## Ba₂CaSrNb₂O₉ in P3̄m1, trigonal
r²SCAN+D3(BJ) results
remark: doubtful
direction-averaged hole mass m_h (harmonic mean): 1.864 m_e

## Cd₂GeSiN₄ in I4̄, tetragonal
r2SCAN meta-GGA results
direction-averaged hole mass m_h (harmonic mean): 1.092 m_e

## NaCu3SSe in P3m1
r²SCAN+SOC results
direction-averaged hole mass m_h (harmonic mean): 0.593 m_e

## scandium indium nitride (ScInN₂) in I4₁/amd, tetragonal
MGGAC results
direction-averaged hole mass m_h (harmonic mean): 0.583 m_e

## Ba₃SrSi₂S₈ in C2, monoclinic
HISS results
remark: doubtful
direction-averaged hole mass m_h (harmonic mean): 1.371 m_e

## AgAuInBS4 in I-4
PBEsol+D3(BJ) results
direction-averaged hole mass m_h (harmonic mean): 0.720 m_e

## SrCaPCl in P3m1, trigonal
DFT-LDA results
remark: doubtful
direction-averaged hole mass m_h (harmonic mean): 1.359 m_e

## cesium rubidium zinc arsenide (CsRbZn₂As₂) in P3̄m1, trigonal
GGA-PBEsol results
direction-averaged hole mass m_h (harmonic mean): 0.072 m_e
G_VRH: 23.10 GPa
aggregate Young's modulus Y (VRH): 56.54 GPa
single-crystal elastic constant C11: 91.63 GPa
single-crystal elastic constant C12: 27.56 GPa

## RbK2Ag3Sb2 in R-3m
rev-vdW-DF2 results
remark: doubtful
direction-averaged hole mass m_h (harmonic mean): 0.551 m_e

## sodium cadmium zinc phosphide (Na₂CdZnP₂) in P6̄m2, hexagonal
TASK results
remark: doubtful
direction-averaged hole mass m_h (harmonic mean): 0.220 m_e

## copper cadmium gallium sulfide (CuCdGaS₃) in Cm, monoclinic
r2SCAN meta-GGA results
remark: doubtful
direction-averaged hole mass m_h (harmonic mean): 0.395 m_e

## barium silver phosphide (Ba₂AgP) in R3̄m, rhombohedral
GGA-PBEsol results
direction-averaged hole mass m_h (harmonic mean): 0.935 m_e
G_VRH: 12.45 GPa
aggregate Young's modulus Y (VRH): 31.87 GPa
single-crystal elastic constant C11: 44.06 GPa
single-crystal elastic constant C12: 14.46 GPa

## potassium cadmium lead oxide (K₂CdPbO₄) in P2/m, monoclinic
GGA-PBEsol results
direction-averaged hole mass m_h (harmonic mean): 1.331 m_e
G_VRH: 39.90 GPa
aggregate Young's modulus Y (VRH): 102.9 GPa
Poisson's ratio (Voigt–Reuss–Hill average): 0.290
longitudinal wave velocity of the polycrystalline aggregate: 4.633 km s⁻¹

## MgCdGe₂P₃As in P1, triclinic
vdW-DF3-opt1 results
direction-averaged hole mass m_h (harmonic mean): 0.194 m_e

## TlCu2NbS4 in Ama2
DFT-LDA results
remark: doubtful
direction-averaged hole mass m_h (harmonic mean): 1.288 m_e

## Ca2CdSO6 in R-3
r²SCAN+D3(BJ)-ATM results
direction-averaged hole mass m_h (harmonic mean): 2.465 m_e

## calcium zinc telluride (CaZn₅Te₆) in P3m1, trigonal
WC results
direction-averaged hole mass m_h (harmonic mean): 0.347 m_e

## potassium sodium sulfide (KNaS) in P6₃/mmc, hexagonal
AM05 results
direction-averaged hole mass m_h (harmonic mean): 0.793 m_e

## GaSbO4 in P2/c
r²SCAN+D3(BJ) results
remark: doubtful
direction-averaged hole mass m_h (harmonic mean): 4.826 m_e

## Pb₅Se₄Te in R3m, rhombohedral
r2SCAN meta-GGA results
direction-averaged hole mass m_h (harmonic mean): 0.597 m_e

## nickel tungsten fluoride (NiWF₆) in R3̄, rhombohedral
r2SCAN meta-GGA results
remark: doubtful
direction-averaged hole mass m_h (harmonic mean): 2.869 m_e

## strontium magnesium oxide (SrMgO₂) in P4/mmm, tetragonal
AM05 results
direction-averaged hole mass m_h (harmonic mean): 1.043 m_e

## Ba3SrMg2P4 in Cm
GGA-PBEsol results
direction-averaged hole mass m_h (harmonic mean): 0.529 m_e
G_VRH: 26.26 GPa
aggregate Young's modulus Y (VRH): 65.42 GPa
highest zone-center phonon frequency of the computed cell: 306.6 1/cm
ΔH_mix relative to Ba₂MgP₂ (Cmc21) and Sr₂MgP₂ (Cmc21): -6.386 meV atom⁻¹
Poisson's ratio (Voigt–Reuss–Hill average): 0.246

## LaLu₃Se₄F₄ in Imm2, orthorhombic
r2SCAN meta-GGA results
direction-averaged hole mass m_h (harmonic mean): 0.570 m_e

## Cu2InAlSeS3 in P1
r2SCAN meta-GGA results
direction-averaged hole mass m_h (harmonic mean): 0.552 m_e
highest zone-center phonon frequency of the computed cell: 421.4 1/cm
ΔH_mix relative to Cu₂InAlS₄ (I4̄) and Cu₂InAlSe₄ (I4̄): 3.785 meV atom⁻¹

## MgZn₃Se₃Te in Cm, monoclinic
r2SCAN meta-GGA results
direction-averaged hole mass m_h (harmonic mean): 0.339 m_e
highest zone-center phonon frequency of the computed cell: 304.2 1/cm
ΔH_mix relative to Zn₄Se₃Te (Cm) and Mg₄Se₃Te (Cm): 10.70 meV atom⁻¹

## Mg₂Ge₄Te₂SSe₃ in Cm, monoclinic
r2SCAN meta-GGA results
remark: doubtful
direction-averaged hole mass m_h (harmonic mean): 1.004 m_e

## potassium gallium yttrium oxide (K₂GaYO₄) in P2/m, monoclinic
HISS+SOC results
remark: doubtful
direction-averaged hole mass m_h (harmonic mean): 1.126 m_e

## HgPb2Br4 in C2/m
GGA-PBEsol results
direction-averaged hole mass m_h (harmonic mean): 0.318 m_e
G_VRH: 4.67 GPa
aggregate Young's modulus Y (VRH): 12.15 GPa
Poisson's ratio (Voigt–Reuss–Hill average): 0.300
longitudinal wave velocity of the polycrystalline aggregate: 1.645 km s⁻¹

## AlB₂N₂P in I4̄m2, tetragonal
GGA-PBEsol results
direction-averaged hole mass m_h (harmonic mean): 0.369 m_e
G_VRH: 166.3 GPa
aggregate Young's modulus Y (VRH): 397.5 GPa
single-crystal elastic constant C11: 472.3 GPa
single-crystal elastic constant C12: 33.66 GPa

## cesium gallium chloride (Cs₂GaCl₅) in I4mm, tetragonal
HLE16 results
remark: doubtful
direction-averaged hole mass m_h (harmonic mean): 4.779 m_e

## Bi₃SbS₃Te₃ in Pm, monoclinic
TASK results
direction-averaged hole mass m_h (harmonic mean): 0.331 m_e